compound	space group	system	method	remark	result	experiment
Ni₂HgIn	Fm-3m, no. 225	spin-orbit: if heavy	Eliashberg theory (on r2SCAN's linear response, with PBEsol's spin-orbit correction)	-	T_c from the isotropic Eliashberg equations using r2SCAN with any SOC correction applied 0.0 K; anisotropic Eliashberg T_c (r2SCAN, with any spin-orbit correction) 0.2 K; λ_ep (r2SCAN, with any SOC correction) 0.37; α²F-weighted log-average phonon energy from r2SCAN, including any correction for SOC 8.3 meV; Sommerfeld constant from r2SCAN with any spin-orbit coupling correction included 6.67 mJ/(mol K²); λ⟨ω²⟩ (r2SCAN, with any SOC correction) 51 meV²	-
HfTa2Sb	Cmcm	-	r2SCAN+rVV10	-	shear modulus μ 54 GPa; modulus of elasticity in tension 146 GPa	-
Bi12SiO20	I-4	-	HSE06	-	calculated band-gap energy 3.54 eV	Bi12SiO20 (I23): band gap = 3.25 eV (298 K)
TiNbVB₆	P-6m2, no. 187	-	r2SCAN	the magnetic order is undecided	highest magnetic moment on any atom 0.56 μB; J_s 0.00 T; magnitude of the spin polarization at the Fermi level 0.00 %; energy change from FM to the most stable non-FM ordering -1 meV per magnetic atom	-